{"compound": "magnesium hafnium carbide Mg4Hf2C", "space_group": "#164", "method": "r2SCAN meta-GGA", "crystal density [g/cm3]": 5.49, "energy above the convex hull of competing phases [meV atom⁻¹]": 3, "cohesive energy [eV/atom]": 4.24, "DOS(E_F) [per eV per atom]": 0.38}